DFT results

Crystal, Space group, Case, Theory, Remark, WF [eV], experimental value
Mo (molybdenum), Im-3m, "(523) face, vicinal to (211), no surface reconstruction", DFT (PBEsol), not checked against measurements, 4.24, "Mo (bcc, Im-3m): work function = 4.6 eV"